Simulation summary

formula, case, method, remark, result
gas-phase reaction SeCl(OSiMe3) → SeCl + OSiMe3, -, ωB97M-V//PBE0-D3(BJ) in PySCF, not checked against measurements, ΔH_diss(298 K) of the bond 277.7 kJ/mol
gas-phase reaction SiH3I → SiH3 + I, -, ωB97M-V//PBE0-D3(BJ), -, "ΔH_diss(298 K) of the bond 300.9 kJ/mol; reaction Gibbs energy, Δ_rG, at T = 298 K and p = 1 bar 263 kJ/mol; reaction Gibbs energy, Δ_rG, at T = 500 K and p = 1 bar 237 kJ/mol; reaction Gibbs energy, Δ_rG, at T = 700 K and p = 1 bar 212 kJ/mol"
gas-phase reaction WF2 → WF + F, -, r2SCAN-D4//PBE0-D3(BJ), spin-orbit coupling is treated only roughly; a ground state's spin is unsure, ΔH_diss(298 K) of the bond 556.4 kJ/mol
gas-phase reaction NbCl5(NCMe) → NbCl5 + MeCN, NCMe: acetonitrile, CCSD(T)//PBE0-D3(BJ), not checked against measurements, ΔH_diss(298 K) of the bond 70.5 kJ/mol
gas-phase reaction AuCl(OH2) → AuCl + H2O, -, PBE0-D3(BJ), this method missed its lab check, "ΔH_diss(298 K) of the bond 110.0 kJ/mol; ΔS(298 K, 1 bar) for the reaction 129 J/(mol K)"
gas-phase reaction Hf(NEt2)(OMe)3 → Hf(OMe)3 + NEt2, -, PBE0-D3(BJ), not checked against measurements, "ΔH_diss(298 K) of the bond 354.3 kJ/mol; ΔS(298 K, 1 bar) for the reaction 213 J/(mol K)"
the gas-phase reaction Ag(hfac)(CNMe) → Ag(hfac) + CNMe, "CNMe: methyl isocyanide, hfac: hexafluoroacetylacetonato", ωB97M(2)//PBE0-D3(BJ), not checked against measurements, ΔH_diss(298 K) of the bond 147.3 kJ/mol
gas-phase reaction IrCp(CO)(thf) → IrCp(CO) + THF, thf: tetrahydrofuran, CCSD(T)//PBE0-D3(BJ), not checked against measurements; a ground state's spin is unsure, ΔH_diss(298 K) of the bond 117.6 kJ/mol
the gas-phase reaction Co(CO)2(NO)(py) → Co(CO)2(NO) + pyridine, py: pyridine, r2SCAN-D4//PBE0-D3(BJ), this method missed its lab check; the program warned about an electronic state, ΔH_diss(298 K) of the bond 129.2 kJ/mol
gas-phase reaction Si(NMe2)3(Me-amd) → Si(NMe2)3 + Me-amd, "Me-amd: N,N'-dimethylacetamidinato", ωB97M(2)//PBE0-D3(BJ), not checked against measurements, ΔH_diss(298 K) of the bond 422.0 kJ/mol
gas-phase reaction Sn(SiH3)4 → Sn(SiH3)3 + SiH3, -, ωB97M-V//PBE0-D3(BJ), -, "ΔH_diss(298 K) of the bond 267.9 kJ/mol; reaction Gibbs energy, Δ_rG, at T = 298 K and p = 1 bar 216 kJ/mol; reaction Gibbs energy, Δ_rG, at T = 500 K and p = 1 bar 179 kJ/mol; reaction Gibbs energy, Δ_rG, at T = 700 K and p = 1 bar 142 kJ/mol"
gas-phase reaction SnCl3(OH) → SnCl2(OH) + Cl, -, PBE0-D3(BJ), -, "ΔH_diss(298 K) of the bond 345.8 kJ/mol; ΔS(298 K, 1 bar) for the reaction 134 J/(mol K)"
the gas-phase reaction RuCpCl(CO)2 → RuCpCl(CO) + CO, -, ωB97M-V//PBE0-D3(BJ), this method missed its lab check, "ΔH_diss(298 K) of the bond 143.1 kJ/mol; reaction Gibbs energy, Δ_rG, at T = 298 K and p = 1 bar 96 kJ/mol; reaction Gibbs energy, Δ_rG, at T = 500 K and p = 1 bar 63 kJ/mol; reaction Gibbs energy, Δ_rG, at T = 700 K and p = 1 bar 31 kJ/mol"
the gas-phase reaction AlMe2(SiMe3) → AlMe2 + SiMe3, -, ωB97M(2)//PBE0-D3(BJ), not checked against measurements, ΔH_diss(298 K) of the bond 287.1 kJ/mol
gas-phase reaction SnMe3(NMe2) → SnMe2(NMe2) + Me, -, PBE0-D3(BJ), -, "ΔH_diss(298 K) of the bond 264.9 kJ/mol; ΔS(298 K, 1 bar) for the reaction 155 J/(mol K)"
gas-phase reaction SiMe3F → SiMe3 + F, -, CCSD(T)//PBE0-D3(BJ), -, ΔH_diss(298 K) of the bond 666.7 kJ/mol
gas-phase reaction AsMe2(NH2) → AsMe2 + NH2, -, r2SCAN-D4//PBE0-D3(BJ), not checked against measurements, ΔH_diss(298 K) of the bond 270.2 kJ/mol
the gas-phase reaction SiF3(NHMe) → SiF3 + NHMe, -, ωB97M(2)//PBE0-D3(BJ), not checked against measurements, ΔH_diss(298 K) of the bond 470.2 kJ/mol
gas-phase reaction ScCp2F → ScCp2 + F, -, ωB97M-V//PBE0-D3(BJ), not checked against measurements, "ΔH_diss(298 K) of the bond 616.2 kJ/mol; reaction Gibbs energy, Δ_rG, at T = 298 K and p = 1 bar 573 kJ/mol; reaction Gibbs energy, Δ_rG, at T = 500 K and p = 1 bar 545 kJ/mol; reaction Gibbs energy, Δ_rG, at T = 700 K and p = 1 bar 518 kJ/mol"
the gas-phase reaction TiBr(NMe2)3 → Ti(NMe2)3 + Br, -, r2SCAN-D4//PBE0-D3(BJ), -, ΔH_diss(298 K) of the bond 432.4 kJ/mol
gas-phase reaction GaF3(NH2Me) → GaF3 + MeNH2, -, PBE0-D3(BJ), this method missed its lab check, "ΔH_diss(298 K) of the bond 165.3 kJ/mol; ΔS(298 K, 1 bar) for the reaction 147 J/(mol K)"
the gas-phase reaction ZnCl(NHiPr) → ZnCl + NHiPr, -, r2SCAN-D4//PBE0-D3(BJ), not checked against measurements, ΔH_diss(298 K) of the bond 298.4 kJ/mol
gas-phase reaction CH3Cl → CH3 + Cl, -, ωB97M(2)//PBE0-D3(BJ), -, ΔH_diss(298 K) of the bond 351.2 kJ/mol
gas-phase reaction NbCl5(SMe2) → NbCl5 + Me2S, -, CCSD(T)//PBE0-D3(BJ), not checked against measurements, ΔH_diss(298 K) of the bond 86.4 kJ/mol